{"compound": "S at the Σ11 (113)[11̄0] symmetric tilt grain boundary of fcc Cu", "system": "one solute per 0.85 nm² of boundary area", "method": "DFT (r2SCAN)", "remark": "this method missed its lab check", "segregation energy at the most stable site, relative to a substitutional site in bulk Cu (negative = favorable segregation) [eV]": -0.38}